HSE06 gives Ru$_{2}$As$_{3}$N (space group Pm, monoclinic) (remark: doubtful) a computed minimum vertical band gap of 1.032 eV. PBEsol predicts that FePd7 (space group Fm-3m) has an aggregate compressional wave velocity V$_{P}$ of 5.033 km/s, a S-wave velocity of the polycrystalline material of 2.448 km/s and a θ$_{D}$ from elastic constants of 337.4 K. PBEsol gives Ti$_{4}$GaC$_{2}$Se (space group P$\bar{6}$m2, hexagonal) a C33 of 297.4 GPa, a C44 of 128.8 GPa, a Hill-averaged Poisson ratio of 0.190, an aggregate compressional wave velocity V$_{P}$ of 7.537 km/s, a S-wave velocity of the polycrystalline material of 4.662 km/s and a θ$_{D}$ from elastic constants of 647.4 K. AM05 predicts that NbRuFeIn (space group F$\bar{4}$3m, cubic) has a C44 of 104.2 GPa, a Hill-averaged Poisson ratio of 0.308, an aggregate compressional wave velocity V$_{P}$ of 5.878 km/s, a S-wave velocity of the polycrystalline material of 3.093 km/s and a θ$_{D}$ from elastic constants of 419.5 K. HSE06 gives RhCo5 (space group P-62m) a computed E$_{g}$ of 0.00 eV. HSE06 predicts that Li$_{2}$CuAsS$_{4}$ (space group Pc, monoclinic) has a computed minimum vertical band gap of 2.629 eV. rev-vdW-DF2 predicts that MgSi$_{2}$ (space group P4$_{2}$/mnm, tetragonal) has a density of states N(E) averaged over approximately E$_{F}$ ± 0.2 eV of 0.439 states/eV per atom. PBEsol predicts that Mn$_{2}$RhSe$_{4}$ (space group C2/m, monoclinic) (FM configuration) has a computed E$_{g}$ of 0.00 eV.